Simulation summary

| compound | space group | case | theory | result |
|---|---|---|---|---|
| SnHf2SiO8 | Imm2, no. 44 | - | DFT (PBEsol) | lattice constant a 6.542 Å; lattice constant b 6.641 Å; lattice constant c 6.170 Å; density 7.828 g/cm³; mean distance to the nearest neighbour 1.908 Å |
| Pb3SnSeTe3 | P4/mmm | +0.5% uniaxial strain along [110] | DFT (PBEsol) | lattice constant a 4.469 Å; lattice constant c 12.63 Å; density 7.916 g/cm³; mean distance to the nearest neighbour 3.100 Å; shortest distance from Te to its first shell of neighbours 3.116 Å; longest distance from Te to its first shell of neighbours 3.265 Å |